DFT results

Within r2SCAN meta-GGA, GdGaGe (P3m1) is found to have a bulk modulus of 75 GPa.
cesium tetrafluoroborate (CsBF4) (Pnma) was studied in r2SCAN meta-GGA, where its calculated least direct gap equals 8.74 eV.
Within PET-MAD, by classical dynamics, ZnMg2O3 (Immm) (element: Zn, temperature: 2000, vacancies: 2) (remark: an upper limit) is found to have a log10 of Zn's tracer diffusion coefficient (or its upper limit) at 2000 K with 2% of its sites empty, in dynamics under a universal potential of -6.92 cm²/s and a log10 of Zn's ionic conductivity (or its upper limit) at 2000 K with 2% of its sites empty, in dynamics under a universal potential of -2.15 S/cm.
Within r2SCAN meta-GGA, a (100)-oriented surface of Pd3LiSi2 (P21/m) is found to have a surface energy of 0.94 J/m².
Sn16Zn8Cd7IrSb32 (P-4) was studied in r2SCAN+rVV10, where its magnetic moment equals 0.00 μB per atom.
Within r2SCAN meta-GGA, SnTa (P213) is found to have a density of 12.51 g/cm³, an energy above competing phases of 109 meV/atom, a cohesive energy of 5.56 eV/atom and a states at Fermi level of 0.34 per eV per atom.
Within the study of a defect (r2SCAN, against HSE06's band edges, with one trapped carrier's self-interaction removed), magnesium substituting for tantalum (Mg_Ta) in aluminum tantalate (AlTaO4) (Pbcn) is found to have a defect's formation energy in mid-gap, under the growth that favours it of 2.09 eV and a defect's formation energy in mid-gap on its cheapest site, under the growth that favours it of 2.09 eV.
Within r2SCAN meta-GGA, Li2MnSiO4 (Pmn21) is found to have a formation energy of -2.55 eV per atom.
InSmS3 (R3c) was studied in r2SCAN+rVV10 (remark: 4f levels left out), where its calculated band gap equals 2.11 eV.
Ag2SiTe2Se (Imm2) was studied in r2SCAN+rVV10, where its density equals 5.75 g/cm³, its energy above competing phases equals 109 meV/atom, its cohesive energy equals 3.22 eV/atom and its states at Fermi level equals 0.17 per eV per atom.
Within r2SCAN meta-GGA, L12 Cu3Pt is found to have a volume of 12.5 Å³ per atom.
A (112)-oriented surface of Cu2La2Ge3 (Cmcm) was studied in r2SCAN meta-GGA, where its work function equals 3.46 eV.